compound  symmetry  case  method  remark  result  expt.
orthorhombic BaSrRu2O6  Imm2  -  r2SCAN meta-GGA  doubtful: it includes the strain energy of another functional's geometry  energy of formation -2.03 eV/atom  -
trigonal W2MoS4Se2  P3m1  -  PET-OMat-S+D3(BJ) (machine-learned potential)  -  volume 18.3 Å³/atom  -
triclinic MoTe4Br  P-1  under 2 GPa pressure  PBE+D3(BJ)  -  volume 27.2 Å³/atom  -
tetragonal SnZnO2  P4mm  -  vdW-DF  -  calculated smallest direct gap 2.055 eV  -
tetragonal Zr4NbN5  I4/mmm  -  optB88-vdW  -  density of states within about 0.2 eV of the Fermi level 0.352 states/eV per atom  -
beta-HGaO2  -  -  r2SCAN meta-GGA  -  longest distance from Ga to its first shell of neighbours 2.128 Å  -
ZrSi5C6  P3m1  -  GGA-PBE  without LO-TO splitting  top optical phonon 900 cm-1  -
tetragonal Ca2TiSnO6  I4/m  -  GGA-PBEsol  -  density 4.822 g/cm³; mean distance to the nearest neighbour 2.052 Å; lattice constant a 5.456 Å; lattice constant c 7.932 Å; mean distance from the Ca site to its 12 nearest neighbours 2.771 Å  -
InSbSeTe2  -  freestanding sheet, at the lattice parameters of BiSbSeTe2  LAK  doubtful  electron affinity 4.81 eV  -
wurtzite indium nitride  -  -  GGA-PBEsol  -  bulk modulus 136 GPa  bulk modulus 140 GPa (wurtzite, X-ray)
trigonal Te  P3121  +0.75% uniaxial strain along [11-20]  PBE+D3(BJ)  -  lattice constant a 4.299 Å; lattice constant c 5.945 Å; density 6.648 g/cm³; mean distance to the nearest neighbour 2.934 Å; shortest distance from Te to its first shell of neighbours 2.934 Å; longest distance from Te to its first shell of neighbours 2.936 Å  unstrained Te (hexagonal, P3121): a = 4.457, c = 5.927 Å; unstrained Te (hexagonal-rhombohedral, P3121): density 6.24 g/cm³ (293 K)
monoclinic Tl3Cu5O4  C2  -  GGA-PBEsol  -  volume 17.4 Å³/atom  -
tetragonal HS  P41212  -  SevenNet-l3i5+D3(BJ) (machine-learned potential)  -  volume 15.2 Å³/atom  -
orthorhombic TiIrGe2  Pmn21  -  PET-OMat-S (machine-learned potential)  -  volume 16.4 Å³/atom  -
monoclinic CSi2N4  P21/m  +2% uniaxial deformation along [010]  GFN1-xTB (tight binding)  without LO-TO splitting  top optical phonon 1096 cm-1  -
Ga2SeS  -  sheet  r2SCAN meta-GGA  doubtful  electron affinity 3.71 eV  -
cubic magnesium germanide  -  -  PET-OMAD-S (machine-learned potential)  -  longitudinal speed of sound in a polycrystal 5.526 km/s; transverse speed of sound in a polycrystal 3.357 km/s; elastic Debye temperature 397.6 K  Debye temperature 363 K
monoclinic Al2B4N5P  Cm  under 0.5 GPa pressure  DFT-LDA  -  volume 11.4 Å³/atom  -
orthorhombic YInZr2N4  Cmmm  -  PET-OMat-S (machine-learned potential)  -  bulk modulus 190 GPa  -
rhombohedral TiNbH4  R-3m  -  PET-OMat-S (machine-learned potential)  -  volume 7.6 Å³/atom  -
HfSiO4  P21  -  GGA-PBEsol  -  density 3.597 g/cm³; mean distance to the nearest neighbour 1.723 Å; lattice constant a 7.924 Å; lattice constant b 7.956 Å; lattice constant c 7.926 Å; β of the conventional cell 90.40 °  HfSiO4 (tetragonal, I41/amd): density 7 g/cm³ (298 K)
HfZr3Si8  Amm2  -  r2SCAN meta-GGA  -  volume 16.6 Å³/atom  -
rhombohedral NaInS2  R-3m  +3% (0001) biaxial strain  GGA-PBEsol  -  lowest optical phonon at the zone centre (negative if imaginary) 115.8 cm⁻¹; mean electronic relative permittivity 6.164; long-wavelength refractive index (mean over directions) 2.483  -
monoclinic Mo4S3Se5  Pm  -  PBE+D3(BJ)  -  calculated smallest direct gap 1.147 eV  -